Simulation summary

zinc-blende ZnS (F-43m), -1.5% biaxial strain in the (001) plane; PBEsol; conduction-band effective mass 0.17 m_e; vs experiment: unstrained ZnS (cubic, F-43m): electron mass 0.34 m_e
delta-HAlO2 (Pmn2_1, no. 31); r²SCAN+rVV10; conduction-band effective mass 0.40 m_e
calcia; LDA; conduction-band effective mass 0.55 m_e; vs experiment: CaO (phase not stated): electron mass 0.68 m_e (700 to 800 K, polaron, Hall mobility)
2H-SnS2 (P-3m1), -1% biaxial strain in the (0001) plane; r²SCAN+D3(BJ); conduction-band effective mass 0.42 m_e